We ran r²SCAN+rVV10 on the etch reaction CaF2(s) + CH3COOH(g) → CaF(CH3COO)(g) + HF(g) of solid CaF2 (Fm-3m) and found that its overall reaction energy per atom removed is 4.20 eV. We ran r²SCAN + Boltzmann transport on MgPd5P (P4/mmm, tetragonal) (remark: this method missed its lab check) and found that its phonon-limited resistivity at 673 K (along a) is 30.1 μΩ cm, its phonon-limited resistivity at 673 K (along c) is 20.6 μΩ cm and its phonon-limited resistivity at 673 K (averaged over directions) is 26.1 μΩ cm. When the gas-phase dissociative ionization e⁻ + NbS2 → NbS⁺ + S + 2 e⁻ is calculated with ωB97M-V//ωB97X-D3(BJ) (remark: not checked against measurements; unsure, as CCSD(T) disagrees), the thermochemical threshold energy at 0 K is 12.01 eV. We ran r²SCAN+rVV10 on the reaction [C3H8Si]H* + RuO4 → [C3H8Si]ORuO2(OH)* at a full inhibitor layer of (dimethylamino)trimethylsilane (bound by SiMe3(NMe2) + H* → SiC3H9* + C2H7N; 0.7 per nm²) on methyl-functionalized amorphous SiO2 (model of SiOCH) with 2.8 Si-CH3/nm² and 1.4 OH/nm² (1.45 nm² supercell) (remark: an unconfirmed saddle; one patch of a glass that a learned potential made; the slab may have a lower form) and found that its Bader charge of the reacting C atom at the transition state is -0.82 e and its Bader charge of the reacting H atom at the transition state is 0.43 e. When gallium-site osmium in InGaZnO4 (P2/m, monoclinic) (ordered cation arrangement, net magnetization 1 μB (q = +2), 0 μB (q = +1)) is calculated with HSE06 (remark: the spin is unsure; such values missed their lab check), the emission width at 0 K (hole capture at charge +1) is 0.48 eV. We ran HSE06 (partly with r²SCAN force constants) + T-matrix and Boltzmann transport on Hf on C's site in 3C-SiC (F-43m) (charge +2, Hf relaxed off the site, like an interstitial beside a vacancy, no free-carrier scattering, 1e20 defects/cm³, 300 K, relaxation-time approximation) (remark: the same calculation in r2SCAN missed its lab check on dopants that give free carriers; the defect's scattering is probably a little low; may not be converged in the phonon mesh; from a small supercell, whose images affect the defect strongly) and found that its phonon frequency (below which 50% of the heat is carried) is 1.9 THz and its phonon mean free path (below which 50% of the heat is carried) is 1600 nm. We ran r2SCAN on 3C-SiC (F-43m) with Te on 6.25% of the C sites (3.0×10²¹ cm⁻³) (periodic array of neutral dopants, at the undoped r2SCAN lattice, site symmetry -43m) (remark: not checked against measurements) and found that its mean nearest-neighbor distance of Te is 2.370 Å, its displacement of Te from the lattice site is 0.00 Å and its mean nearest-neighbor distance of the replaced atom in the undoped host is 1.887 Å. We ran RPBE on r²SCAN+rVV10 geometries on one Rh atom on free-standing graphene with a 555-777 divacancy (remark: not checked against measurements) and found that its barrier to pass through the sheet from where it lands is 3.67 eV. We ran PBEsol on the band of the rock of SiH3 bonded to Sn (2 modes per cell) at the reacting site after the step SiH4(g) → SiH3* + H* (at the two atoms of one dimer (bare Si and bare Sn)) on pristine Si(001)(2×1) (cell area 2.4 nm²) (remark: not checked against measurements; the product may have lower forms) and found that its infrared intensity (per cell, field normal to the surface) is 1.4 km/mol. When In in place of one Ir atom 0.6 Å below the Si-terminated IrSi(011) surface (axes b < a < c, In relaxes off the site) is calculated with RPBE on rescaled rev-vdW-DF2 geometries (remark: the same calculation in rev-vdW-DF2 missed its lab check on pure metals), the substitution energy (In taken from gaseous InH3 minus 3/2 H2, Ir returned to solid Ir) is -1.21 eV. When the gas-phase reaction MnCp(CO)2(thf) → MnCp(CO)2 + THF (thf: tetrahydrofuran) is calculated with a collision-limit estimate on CCSD(T)//PBE0-D3(BJ) (remark: not checked against measurements; a ground state's spin is unsure), the log10 of an upper bound on the high-pressure rate constant in s⁻¹ (200 °C) is 7.6, the log10 of an upper bound on the high-pressure rate constant in s⁻¹ (300 °C) is 9.8 and the log10 of an upper bound on the high-pressure rate constant in s⁻¹ (400 °C) is 11.4. When an isolated pair of neutral Li and Pd atoms (lowest electronic state found, relative to the separate atoms) is calculated with scalar-relativistic MP2 (remark: not checked against measurements), the interaction energy (0.8 Å apart) is 62.28 eV, the interaction energy (0.9 Å apart) is 37.77 eV, the interaction energy (1 Å apart) is 22.75 eV, the interaction energy (1.1 Å apart) is 13.62 eV, the interaction energy (1.2 Å apart) is 8.133 eV and the interaction energy (1.3 Å apart) is 4.840 eV. We ran rev-vdW-DF2 on Al(Me-amd)(CH3)2 surface species on Al/Ir-terminated IrAl(110) (Me-amd: N,N'-dimethylacetamidinate) (remark: this method missed its lab check on binding energies) and found that its harmonic free energy of adsorption at 10 Pa (200 °C) is -0.23 eV, its harmonic free energy of adsorption at 10 Pa (300 °C) is 0.12 eV and its harmonic free energy of adsorption at 10 Pa (400 °C) is 0.46 eV. When the ligand transfer F* + Hhfac → hfac* + HF, which hands hfac to a top In atom (originally bonded to 6 F) on InF3 (01-12) surface (1.17 nm² surface cell) is calculated with RPBE//r²SCAN+rVV10 (remark: not checked against measurements; the product has a lower form), the reaction energy (from the separated reactants to the separated products) is 1.29 eV and the desorption energy of the gaseous product is 0.61 eV. When the reaction Mo(cht)(CO)3 → Mo(cht)(CO)2* + CO (Mo(cht)(CO)3 = tricarbonyl(cycloheptatriene)molybdenum) on a-Si3N4 surface bearing 4.3 NH2 groups and 4.3 NH groups per nm² (10 Pa gas pressure, 1.16 nm² cell) is calculated with transition-state theory on HSE06-D3(BJ)//r²SCAN+rVV10 (remark: not checked against measurements; its edge-sharing tetrahedra may be unusually reactive; one patch of a glass that a learned potential made; the slab has a lower form), the Arrhenius activation energy of desorption of the gaseous product (250 °C) is 0.10 eV and the log10 of the rate constant of desorption of the gaseous product in s⁻¹ (250 °C) is 12.7. We ran LDA on antipolar orthorhombic (Pbca) ZrO2 with Y on 6.25% of the cation sites and compensating vacancies on 1.56% of the O sites (clamped to the polar phase's (111) plane at 0% biaxial strain, in its own lowest orientation, one quasi-random Zr30Y2O63 cell) (remark: not checked against measurements) and found that its energy relative to the polar Pca21 film is -8.3 meV per formula unit.